DFT results

We ran PBE0-D3(BJ) on the gas-phase reaction ReO3(NH2) → ReO3 + NH2 and found that its interatomic distance from rhenium to the nitrogen atom of the leaving ligand in the reactant is 1.905 angstrom, its total Wiberg-Mayer bond index to the leaving ligand is 0.93, its relaxed stretching force constant of the bond being broken is 448 N/m, its Bader charge of the leaving ligand in the reactant is -0.37 e and its electronic bond dissociation energy without fragment relaxation is 416 kJ/mol.